Calculated properties

1. an isolated pair of neutral K and Cr atoms, lowest electronic state found: scalar-relativistic r2SCAN highest occupied orbital energy (0.2 Å apart) -3.56 eV, highest occupied orbital energy (0.25 Å apart) -5.30 eV, highest occupied orbital energy (0.3 Å apart) -4.67 eV, highest occupied orbital energy (0.35 Å apart) -4.17 eV, highest occupied orbital energy (0.4 Å apart) -3.42 eV, highest occupied orbital energy (0.45 Å apart) -3.38 eV
2. a 6-atom W cluster on bare TiN(111), ending in Ti, lowest form found, unreacted with the surface: r2SCAN+rVV10 (remark: this method missed its lab check; a larger cell may hold a lower, longer shape; the slab's magnetism may be an artefact) energy per atom relative to the bulk metal 1.57 eV, binding energy per atom against free atoms (positive if bound) 6.79 eV, energy to split into adsorbed clusters of 4 and 2 atoms 1.51 eV, energy to split into adsorbed clusters of 3 and 3 atoms 1.89 eV